Computed values

formula & system & method & remark & lower bound on log10 of the ratio of uptake rates, Mo(110) to Ta$_2$O$_5$, at 550 °C & upper bound for the uptake rate on Mo(110) relative to that on Ta$_2$O$_5$, as log10, at 550 °C \\
\hline
clean Mo(110) vs. amorphous Ta$_2$O$_5$ with 4.7 OH/nm² & initial uptake of MoCl5 after the inhibitor pyridine (100 Pa; a layer with a one-molecule gap in each cell wherever it stays), precursor at 10 Pa & transition-state theory on rev-vdW-DF2//r2SCAN+rVV10 (no better than guessing on published processes) & this method missed its lab check on sticking probabilities; first steps on ideal surfaces, not a film's selectivity; one patch of a glass that a learned potential made; the limits are for a further step that takes 1 s or no time; the slab has a lower form; this approach missed its lab check on selectivity; uptake on Mo(110) may be too high; uptake on Ta2O5 may be too high & -3.0 & 0.0 \\